Computed values

Crystal & Symmetry & Case & Functional & Remark & Result \\
\hline
orthorhombic Sc$_{3}$CoC$_{4}$ & Immm & -3% uniaxial strain along [100] & GGA-PBEsol & - & average DOS within approximately ±0.2 eV of the Fermi level 0.389 states/eV per atom; strain energy per atom 8.123 meV per atom; applied uniaxial stress (σ > 0 for tension) -7.782 GPa \\
tetragonal TaGeSi & I4mm & +0.75% biaxial strain in the (001) plane & GGA-PBE & - & length of lattice vector a 3.369 Å; lattice constant c 8.351 Å; crystallographic density D$_{x}$ 9.871 g cm⁻³; mean nearest-neighbor separation 2.741 Å; smallest first-neighbour distance of tantalum 2.734 Å; longest Ta bond length in the first coordination shell 2.834 Å \\
cubic Eu$_{3}$Ga & Fm-3m & - & GGA-PBEsol & - & average DOS within approximately ±0.2 eV of the Fermi level 0.984 states/eV per atom; Fermi velocity averaged over the Fermi surface 2.364 10⁵ m/s; spin polarization near the Fermi level 68.35 %; highest spin magnetic moment among all atomic sites 6.809 μB \\
tetragonal ordered AlAs$_{0.25}$Sb$_{0.75}$ & P-4m2 & - & PET-MAD-S 1.6 (machine-learned potential) & without LO-TO splitting & highest optical phonon frequency at Γ 349 cm^-1 \\